Calculated properties

Q: What does r2SCAN+rVV10 give for K5BaNbAs4 (No. 9)?
A: The formation energy from the elements is -0.80 eV atom⁻¹.

Task: estimate the DFT-r2SCAN result for La4AgIn3 (P4/mmm).
Answer: B0 50 GPa